Calculated properties

formula, space group, theory, "Drude ħω_p (rms average over x, y and z) [eV]", ab-plane unscreened plasma frequency [eV], Drude ħω_p (c-axis component) [eV], ρ_0λ averaged over transport directions [10⁻¹⁶ Ω m²], ab-plane ρ × λ [10⁻¹⁶ Ω m²]
rhombohedral elemental antimony, "R-3m, rhombohedral", DFT-PBEsol, 2.486, 2.705, 1.974, 73.04, 67.25